Calculated properties

Formula  Case  Method  Remark  a_iso(¹¹⁵In) [MHz]  Principal hyperfine parameter A_ii of ¹¹⁵In (smallest in magnitude) [MHz]  ¹¹⁵In hyperfine coupling tensor principal component (intermediate in magnitude) [MHz]  A_max(¹¹⁵In) (hyperfine principal value of largest magnitude) [MHz]
low-density a-InGaZnO4 (ρ = 4.75 g/cm³)  In atom (neighbours O at 2.07, 2.11, 2.11, 2.18 and 2.27 Å; nearest metal Zn at 3.28 Å; 3.51 Å from the defect) at an O vacancy holding one H (charge 0; as H on metal; the missing O was bonded to 1 In and 3 Zn; nearest metals Zn at 1.8 Å, Zn at 1.9 Å, In at 2.1 Å, Zn at 2.3 Å and Zn at 3.4 Å)  HSE06 on r2SCAN geometries  not checked against measurements; a learned potential made the glass; this method's Ga and In couplings were 30 to 70% too small in two measured radicals; the isotropic part lacks core polarization; this form is never the stable one in HSE06  34.6  34.1  34.4  35.4